{"compound": "PdB2O4", "space_group": "I-42d", "method": "r²SCAN0, of the electrons alone, at long wavelengths", "optical anisotropy Δn": 0.030, "real part of the refractive index": 1.874}
{"compound": "SnMg2GeN4", "space_group": "Pmn21", "method": "r²SCANh, of the electrons alone, at long wavelengths", "optical anisotropy Δn": 0.140, "real part of the refractive index": 2.205}
{"compound": "Al2Ge2O7", "space_group": "C2/c", "method": "r²SCANh, of the electrons alone, at long wavelengths", "optical anisotropy Δn": 0.021, "real part of the refractive index": 1.696}
{"compound": "Al2SbP", "space_group": "I-42d", "method": "r²SCAN, of the electrons alone, at long wavelengths", "optical anisotropy Δn": 0.003, "real part of the refractive index": 3.011}
{"compound": "Sr2OTe", "space_group": "P4/nmm", "method": "HSEsol, of the electrons alone, at long wavelengths", "optical anisotropy Δn": 0.084, "real part of the refractive index": 2.086}
{"compound": "VMgO3", "space_group": "Cmcm", "method": "HSE06, on the structure from r²SCAN, of the electrons alone, at long wavelengths", "optical anisotropy Δn": 0.148, "real part of the refractive index": 1.729}
{"compound": "Co3Li3Ge6O16", "space_group": "P21", "method": "HSE06, on the structure from r²SCAN+U, of the electrons alone, at long wavelengths", "optical anisotropy Δn": 0.149, "real part of the refractive index": 2.009}
{"compound": "BaNb2O6", "space_group": "Pmma", "method": "r²SCANh, of the electrons alone, at long wavelengths", "optical anisotropy Δn": 0.270, "real part of the refractive index": 2.220}